First-principles data

At the r2SCAN meta-GGA level, MgNi4Ag4 [I4/mmm, tetragonal] shows a volume of 14.2 Å³ per atom.
According to DFT (PBEsol), In3Ga2PSb4 [Imm2] has a volume of 30.2 Å³ per atom.
At the r2SCAN meta-GGA level, ScHfN [P3m1, trigonal] shows a volume of 15.8 Å³ per atom.
At the PET-MAD-S 1.6 (machine-learned potential) level, Ti2Sb2TeSe [Imm2, orthorhombic] shows a volume of 22.5 Å³ per atom.
At the DFT (PBEsol) level, Cs4KRb3Hg4Te4 [P222, orthorhombic] shows a volume of 40.0 Å³ per atom.
At the DFT (PBEsol) level, Al2S2Te [I4_1md, tetragonal] shows a volume of 24.8 Å³ per atom.
At the r2SCAN meta-GGA level, CdZn4Se2Te3 [R3m, rhombohedral] shows a volume of 27.4 Å³ per atom.
At the MACE-MPA-0 (machine-learned potential) level, BaNi2Ge [R-3m, rhombohedral] shows a volume of 21.3 Å³ per atom.
At the r2SCAN meta-GGA level, chalcopyrite In0.5Ga0.5As shows a volume of 25.5 Å³ per atom.
According to r2SCAN meta-GGA, Zn3PbSe4 [Pm-3m, cubic] has a volume of 21.6 Å³ per atom.
At the PET-OMat-S (machine-learned potential) level, Fe3InPb2 [Cmmm, orthorhombic] shows a volume of 19.6 Å³ per atom.
According to DFT (PBEsol), Sc6Pt4AlGa [C2/m, monoclinic] has a volume of 18.4 Å³ per atom.
According to DFT (PBEsol), Ti3SiO8 [Immm, orthorhombic] has a volume of 9.7 Å³ per atom.
At the r2SCAN meta-GGA level, MnV5Co8Ga2 [Amm2, orthorhombic] shows a volume of 11.8 Å³ per atom.
At the r2SCAN meta-GGA level, ScZrInGa [P4mm] shows a volume of 20.3 Å³ per atom.
According to SevenNet-0 (machine-learned potential), CsRbNa4P2 [Pmm2, orthorhombic] (remark: doubtful: it relaxed to a cell whose proportions differ from the given one's by over 8%) has a volume of 32.1 Å³ per atom.